Simulation summary

According to r²SCAN, an ultrathin sheet of AlNbAs₂Br₂ (remark: doubtful) has an electron affinity of 4.97 eV.
At the r²SCAN+D3(BJ) level, a sheet of Bi4Te3Se3 (+2.25% biaxial strain in its plane) shows an electron affinity of 5.05 eV.